Compound	Space group	Case	Functional	Remark	Result
Ti(OiPr)4 adsorbed on β-Si3N4(0001) with 6.0 OH and 6.0 NH per nm²	-	undissociated, 0.67 molecules/nm²	RPBE-D3//r2SCAN+rVV10	not checked against measurements; the surface is metastable, as it has a lower form	E_ads (negative for stable adsorption) -1.19 eV
reaction Ni(CH3CH(CH3)NC(CH3)NC(CH3)CH3)(iPr-amd)* → Ni(iPr-amd)* + CH3CH(CH3)NC(CH3)NC(CH3)CH3* on Al/Ni-terminated NiAl(110)	-	iPr-amd: N,N'-diisopropylacetamidinate	harmonic transition-state theory on rev-vdW-DF2	this method missed its lab check on barriers	log10(k_f/s⁻¹) at 200 °C 4.7; log10(k_f/s⁻¹) at 300 °C 6.4; log10(k_f/s⁻¹) at 400 °C 7.6; log10(k_rev/s⁻¹) at 300 °C, per site at unit coverages 2.8
O2/a-SiO2 (2.1 OSiMe3 nm⁻², 2.1 OH nm⁻²)	-	coverage 0.69 per nm², reacted: CH3O2 (with CH3 from the surface, on Si)	ωB97M-V//r2SCAN+rVV10	not checked against measurements; one small patch, and a learned potential made the glass; the surface is metastable, as it has a lower form; other products may be lower	energy of reactive adsorption from the gas phase, negative for exothermic adsorption -1.91 eV
gaseous SiCl2(CH2CH2CH3)	-	-	ωB97X-D3(BJ)	-	dipole moment 2.41 D
Cl on O's site in amorphous In-Ga oxide (In:Ga = 3:1)	-	at an O site originally bonded to In at 2.06 Å, In at 2.07 Å, In at 2.10 Å, Fermi level at the conduction band minimum, against ½Cl2 and ½O2	DD-PBE0	a learned potential made the glass; not checked against measurements; one site in one model	defect formation energy E^f[X^q] for q = +1 1.67 eV
tetragonal (P42/nmc) ZrO2 co-doped with La on 3.12% and Gd on 3.12% of the cation sites, with compensating vacancies on 1.56% of the O sites	-	fully relaxed, single Zr30LaGdO63 SQS	HSE06	the same calculation in r2SCAN+rVV10 missed its lab check	mean static dielectric constant at fixed strain 49.5; smallest eigenvalue of the static ε_r tensor at zero strain change 21.0; intermediate principal clamped static permittivity ε^S 63.5; greatest principal value of the static relative permittivity tensor at zero strain change 63.9
InGaZnO4	P2/m, No. 10	defect pair of an O vacancy defect and an O vacancy defect, ordered Ga/Zn rows, defect charge +2, site: O, first shell: 1 × Zn at 1.98 Å, 3 × In at 2.15–2.17 Å	r2SCAN	the vacancy's electrons may be shared out unevenly	mean Bader charge on 2 In atoms at 1.6 Å from the defect centre 1.35 e; Bader charge of one O atom 2.7 Å from the defect center -1.28 e; mean Bader charge on 3 O atoms at 2.8 Å from the defect centre -1.28 e; mean Bader charge on 2 In atoms at 3.1 Å from the defect centre 1.86 e; Bader charge of one O atom 3.3 Å from the defect center -1.29 e; Bader charge of one O atom 3.4 Å from the defect center -1.29 e
AlN, layered hexagonal, buckling suppressed by constraint, cation-site dopants Zn (12.5%) and Hf (12.5%)	-	fully relaxed, single Al36Zn6Hf6N48 SQS	LDA	not checked against measurements	a lattice parameter 3.345 Å; c-axis length 4.249 Å
Cl⁻ production by DEA to gas-phase IrFCl3 with IrFCl2 as the neutral fragment	-	-	PBE0-D3(BJ)//ωB97X-D3(BJ)	not checked against measurements	thermochemical onset at 0 K -1.00 eV
SiH3 on Co/Si-terminated CoSi(100) with 20.5 preadsorbed Co atoms/nm²	-	1.17 nm² surface supercell	rev-vdW-DF2	an adsorbed state may be short-lived	shortest Si–Co bond length between adsorbate and surface 2.28 Å; shortest H–Co bond length between adsorbate and surface 1.58 Å; longest Si–H bond in the adsorbed species 1.77 Å
gas-phase reaction VCl3(NiPr2) → VCl3 + NiPr2	-	-	PBE0-D3(BJ)	not checked against measurements	BDE_298 262.8 kJ mol⁻¹; reaction entropy ΔS_r (298 K, 1 bar) 204 J/(mol K)
O3 adsorbed on bare Ge(100), with buckled dimers (p(2×2))	-	coverage 0.78 per nm², intact	r2SCAN+rVV10	at best metastable, as a reacted form is lower in r2SCAN+rVV10	surface deformation energy 0.53 eV; ΔE_def of the adsorbate 1.41 eV; ΔE_int of the deformed adsorbate and slab -5.73 eV; non-local van der Waals contribution to the adsorption energy -0.16 eV; ΔZPE_ads 0.03 eV; highest harmonic vibrational frequency of the adsorbate 864 cm^-1
bare Ru(0001)	-	Cl atom (bonded to 3 Ru of the surface) of reacted HCl (split into Cl (on Ru) and H (on Ru)), coverage 0.99 per nm²	PBEsol ΔSCF on r2SCAN+rVV10 geometries	not checked against measurements; other products may be lower	Cl 2p3/2 XPS chemical shift referenced to Cl bonded to H in the free HCl molecule after addition of the adsorbate-free surface's work function -3.24 eV
Cu at the coincidence-lattice interface between Rh(111) and Si-terminated 3C-SiC(111)	-	solute coverage 1 atom per 0.75 nm², 4:3 coincidence cell, 30° rotation, SiC strained 0.7% and 0.7%	PBEsol	not checked against measurements; an idealized interface, with no sites tried inside the SiC	min E_seg vs. substitutional solute in bulk Rh (E_seg < 0: segregation favored) -0.21 eV
F_O in amorphous In-Ga-Zn-O (In:Ga:Zn = 10:1:1)	-	O site originally coordinated by Ga (1.87 Å) and two In (2.19, 2.31 Å), E_F at the CBM, referenced to ½F2 and ½O2	HSE06 (relaxed in HSE06)	a learned potential made the glass; not checked against measurements; one site in one model; includes a lasting rearrangement of the glass	defect formation energy E^f[X^q] for q = -1 1.44 eV
alpha-Al2O3	R-3c	interstitial W, charge +1, spin 1/2, about Ci symmetry, nucleus: W with 6 O at 2.13 to 2.15 Å and 2 Al at 2.28 Å, part of the defect and with the most spin	DD-PBE0 on HSE06 geometries	transition-metal guests' couplings missed their lab check; much of the isotropic part may be the PAW potential's error; the PAW potential made test molecules' isotropic parts too large; the orbital term is left out, and may be large; the isotropic part lacks core polarization	isotropic component of the ¹⁸³W hyperfine interaction -226 MHz